transition state of the gas-phase protolysis NbH3Cp2 + HCl → NbH2Cp2Cl + H2, singlet path by ωB97X-D3(BJ) → bond-breaking Nb···H distance 2.51 Å, order of the breaking niobium-hydrogen bond from Mayer analysis 0.17, bond-breaking H···Cl distance 2.30 Å, order of the breaking hydrogen-chlorine bond from Mayer analysis 0.05, Nb-Cl distance (forming bond) 3.08 Å, Mayer bond order (MBO) of the Nb–Cl bond being formed 0.45